With r²SCAN, we obtain for monoclinic Mg3Na2Pb2 (C2/m, monoclinic) a V/N of 26.9 Å^3/atom.